Simulation summary

[PBEsol] MgZn5O6 (P3m1), -1% uniaxial strain along [1-100] (remark: doubtful): uniaxial stress σ (positive in tension) = -1.102 GPa
[GFN1-xTB (tight binding)] ordered Si0.5Ge0.25Sn0.25 (P-4m2), +1.5% biaxial strain in the (001) plane: ΔE vs. the undeformed cell = 3.095 meV per atom, mean in-plane normal stress in the tension-positive convention = 1.306 GPa
[GW (G0W0@PBE)] wurtzite BeO (P63mc), +3.38% shear strain between [0001] and [11-20]: calculated bandgap energy = 10.26 eV [experiment: unstrained BeO (P63mc): band gap = 10.6 eV]
[HSE06@PBE] Al4TeSSe2, sheet (remark: doubtful): CBM depth below vacuum = 3.68 eV